Simulation summary

Compound, Symmetry, Case, Method, Remark, Result
"Se substituted for the threefold N of a dangling bond backed by two Ga and one Al, near the interface of SiO2 with the polar faces of Al0.25Ga0.75N", -, "interface 2 (SiO2 on N-polar Al0.25Ga0.75N(000-1)), 1.1 Å into the Al0.25Ga0.75N", DFT-HSE06, one site in one model; this method missed its lab check, Fermi level position above the Al0.25Ga0.75N VBM where the stable charge state changes between +1 and 0 0.22 eV
amorphous In-Ga mixed oxide with a molar In-to-Ga ratio of 1:1, -, "O atom (neighbours Ga at 1.88 Å (which has 4 O), Ga at 1.91 Å (4 O), In at 2.18 Å (5 O), In at 2.26 Å (5 O)), quenched structure 8, no defects", r2SCAN ΔSCF, not checked against measurements; a learned potential made the glass, O 1s core-level binding energy shift relative to the O average in the defect-free film 0.93 eV
encounter complex in the gas-phase protolytic reaction of SiHCl(OH)2 with H2O yielding SiH(OH)3 and HCl, -, in the singlet electronic state, ωB97X-D3(BJ), -, hydrogen–chlorine distance for the bond that the reaction forms 4.18 Å; Mayer bond order of the H–Cl bond formed in the reaction 0.00
WS2 monolayer, -, "one impact of a neutral 25 eV Ar atom, incident perpendicular to a 0 K slab, targeted 0.1 Å from the middle of the widest opening between the top atoms, undeflected path passing 1.73 Å from one top S atom and 1.87 Å from another, depths positive below and negative above the uppermost host atom", r2SCAN molecular dynamics, "one trajectory, not a mean", potential energy gained by the system at time 1.2 fs -0.02 eV; potential energy gained by the system at time 7.1 fs 0.16 eV; potential energy gained by the system at time 13.1 fs 1.22 eV; potential energy gained by the system at time 19.3 fs 4.86 eV; potential energy gained by the system at time 26.5 fs 11.30 eV; potential energy gained by the system at time 39.7 fs 17.99 eV
the reaction PFO* → PO* + F* on Co(0001), -, -, RPBE//rev-vdW-DF2, not checked against measurements, ΔE of reaction with adsorbates at infinite separation -0.05 eV
bixbyite In2O3, Ia-3, "Si replacing In neighboring Si replacing In, most stable geometry for each charge state", DFT-r2SCAN, not checked against measurements, "relaxation volume ΔV_rel of the +2 charge state, Fermi energy at the valence band edge -17.9 Å^3; defect relaxation volume in charge state +2 at EF = E_CBM -7.1 Å^3; lower bound over defect orientations of the formation energy change per unit tensile biaxial strain in the (001) plane, charge +2, Fermi level at VBM 79 meV/%; biaxial strain coefficient of the defect formation energy ((001) plane, tensile positive), highest value over all orientations, charge state +2, Fermi energy at the valence-band edge 287 meV/%; dE_f/dε for uniaxial stress ∥ [110] (ε > 0 in tension, q = +2, EF = E_VBM, min. over orientations) -32 meV/%; formation energy change per unit tensile strain under [110] uniaxial stress, highest value over orientations, q = +2, EF at the valence band maximum 122 meV/%"
[Ce(P2O7)(H2O)6]⁻(aq), -, "square antiprismatic, doublet, ligand bound by 2 phosphoryl O; ligand, in any protonation state: pyrophosphate", ωB97M-V/SMD//B3LYP-D4 with no outer waters, -, "HOMO energy -8.425 eV; LUMO energy level (E_LUMO, potentially a diffuse state) 0.409 eV; Gibbs energy of solvation in a continuum solvent -870.0 kJ mol⁻¹; dipole moment (origin at the center of mass) 49.94 D"
corundum (Al2O3), -, "Mo interstitial defect, charge +1, spin 1/2, about Ci symmetry, nucleus: Mo with 6 O at 2.12 to 2.14 Å and 2 Al at 2.26 Å, part of the defect and with the most spin", r2SCAN on HSE06 geometries, not checked against measurements, quadrupole coupling constant e²qQ/h of ⁹⁵Mo -6.51 MHz
orthorhombic NiSi, Pnma, "Ga randomly substituted for Si, concentration 6% on the silicon sublattice, 3.1 per 100 sites overall, frozen ions, orientationally averaged", LDA + Kubo-Greenwood on PBEsol geometries, "the extrapolation to zero broadening is over 20% unsure; may be somewhat high, as the method gives the perfect crystal a resistivity too", electrical resistivity in the T → 0 limit 4.3 μΩ cm; residual resistivity per unit defect concentration 1.4 μΩ cm per % of sites
"aminated monoclinic HfO2(001), with 3.8 bridging NH2 and 3.8 bridging OH per nm², then modified (added HCl: 1.9 per nm²)", -, "recoil ejection of HfCl from the surface, outward-normal kick to the whole HfCl group incl. shared ligands, 6 Hf-O and 1 Cl-Hf bonds to the surface, Hf 3.18 Å below the highest atom, 1.06 nm² cell, 0 K", r2SCAN molecular dynamics, not checked against measurements, estimated outward kinetic energy of the ejected HfClO(OH) after a recoil of 31.5 eV 12.34 eV
a regular Si-O bond near the interface of HfO2/SiO2 on Si0.75Ge0.25(001) strained to Si, -, "0.5 Å into the amorphous SiO2 from interface 1, the upper (001) face of Si0.75Ge0.25 against SiO2, total charge 0, reaction: Si-O + NH3 → Si-NH2 + H-O", HISS, one path at one site in one model; the molecule starts bonded to another atom; may include a change elsewhere in the stack; not checked against measurements, energy of the initial state with respect to the neutral site plus free NH3 -1.82 eV
HF2⁻-induced splitting of GeH2(SiH3)-SiH3 (SiGe model cluster) at its Ge–Si bond under aqueous conditions, -, "reactants plus 4 explicit H2O, etchant conc. 1 M, direct non-adduct route", LC-ωPBE-D3(BJ)/SMD//B3LYP-D4, this method missed its lab check; ωB97M-V's barriers for Ge and SiGe are far above those from measured etch rates, "overall free-energy barrier ΔG‡ (25 °C, largest climb from the reactants or any earlier minimum) 166.6 kJ mol⁻¹; log10(k_Eyring/s⁻¹) per bond at 25 °C with 1 mol/L etchant -16.4"
wurtzite AlN, P63mc, "Sc on Al's site next to a vacancy of N, charge -1, spin 1, about Cs symmetry, nucleus: Al with 3 N at 1.92 to 1.94 Å, 2.87 Å from the atom with the most spin, mean of 2 alike", r2SCAN on HSE06 geometries, the isotropic part lacks core polarization, isotropic component of the aluminum-27 hyperfine interaction 131 MHz; ²⁷Al dipolar hyperfine coupling b (A∥ = a_iso + 2b) 8.99 MHz
zincblende GaP, -, "Si replacing Ga neighboring a Ga monovacancy, charge +1, spin 3/2, about Cs symmetry, nucleus: Si with 4 P at 2.26 to 2.29 Å, part of the defect, 5.97 Å from the atom with the most spin", DD-PBE0 on HSE06 geometries, the ground state is unsure; the isotropic part lacks core polarization, Fermi-contact hyperfine coupling a for silicon-29 -1.43 MHz; b(²⁹Si) (A∥ = a + 2b) -0.47 MHz
Pd_Cu substitutional defect in amorphous Cu50Zr50, -, avg. over sites, DFT-r2SCAN, a learned potential made the glass, Pd magmom 0 μB; dNN of Pd 2.57 Å
"4-atom zinc cluster on oxygen-covered Mo(110) (1/2 monolayer, three-fold hollows, 2×1)", -, "putative global minimum, unreacted with the surface", DFT-PBEsol, "the same calculation in r2SCAN+rVV10 missed its lab check; a larger cell may hold a lower, longer shape; rests on an intact structure that is metastable against reacting with the surface; the flat form isn't level", island binding energy per atom with respect to well-separated adatoms (> 0 if bound) 0.15 eV; detachment energy of one atom to an isolated adatom -0.13 eV; E_form per atom (vs. bulk metal) 0.39 eV; binding energy per atom relative to free atoms (positive = bound) 1.19 eV; reaction energy for dissociation into adsorbed fragments of 2 and 2 atoms -0.12 eV